| Compound | Space group | System | Theory | Remark | Result |
|---|---|---|---|---|---|
| (100) MgHfBi surface | P4/nmm, tetragonal | film thickness 8.7 Å | r²SCAN | - | N(E) within ~0.2 eV of EF 0.354 states/eV per atom |
| NbNi2 | - | (001) film, about 11 Å thick (on the ordered crystal's own axes), with V for the outermost Nb | HSE06 | - | N(E) within ~0.2 eV of EF 0.490 states/eV per atom |
| (101) Zr5Ga3 surface | I4/mcm, tetragonal | film thickness 9.5 Å | r²SCAN | - | N(E) within ~0.2 eV of EF 1.076 states/eV per atom |
| V3Ru | Cmcm, orthorhombic | - | LDA (VWN) | - | N(E) within ~0.2 eV of EF 0.575 states/eV per atom |
| (11-20) Ba2PtCu surface | R3m, rhombohedral | film thickness 8.9 Å | r2SCAN+SOC | - | N(E) within ~0.2 eV of EF 0.768 states/eV per atom |
| (110) WMn2Si surface | Fm-3m, cubic | film thickness 6.1 Å | HISS | - | N(E) within ~0.2 eV of EF 0.256 states/eV per atom; spin polarisation in the vicinity of the Fermi level -0.43 %; largest local spin magnetic moment μ_spin 3.639 μ_B |
| (11-20) SrPd2In surface | R-3m, rhombohedral | film thickness 11.5 Å | r2SCAN+SOC | - | N(E) within ~0.2 eV of EF 0.532 states/eV per atom |
| Mg4Ag3Sn | R-3m, rhombohedral | - | HSE06 | - | N(E) within ~0.2 eV of EF 0.251 states/eV per atom |
| (0001) Y2Pd6B surface | R-3m, rhombohedral | film thickness 18.5 Å | HSE12s | - | N(E) within ~0.2 eV of EF 0.401 states/eV per atom |
| ScGaAl | - | film, in (001) orientation,, approximately 8 Å thick, indexed in the ordered unit cell, with Cd on the outermost Ga sites | LDA | - | N(E) within ~0.2 eV of EF 0.873 states/eV per atom |
| MnCo4Al5 | P4/mmm | (110) surface, 8.0 Å film | vdW-DF-C09 | - | N(E) within ~0.2 eV of EF 0.681 states/eV per atom; spin polarisation in the vicinity of the Fermi level -5.27 %; largest local spin magnetic moment μ_spin 2.758 μ_B |
| (11-20) NiAuIn2 surface | P-3m1, trigonal | film thickness 6.2 Å | r2SCAN+SOC | doubtful | N(E) within ~0.2 eV of EF 0.470 states/eV per atom |
| Mg3Sc3CuGe2 | P-62m, hexagonal | - | r²SCAN | - | N(E) within ~0.2 eV of EF 0.344 states/eV per atom |
| Nb2Mo | I4/mmm | (001) surface, 14.6 Å film | HSE06 | - | N(E) within ~0.2 eV of EF 0.584 states/eV per atom |
| AuNi3Sn3 | Cm, monoclinic | - | HSE06 | - | N(E) within ~0.2 eV of EF 0.325 states/eV per atom |
| (11-20) YScSe2 surface | P-3m1, trigonal | film thickness 9.5 Å | r²SCAN | - | N(E) within ~0.2 eV of EF 0.729 states/eV per atom |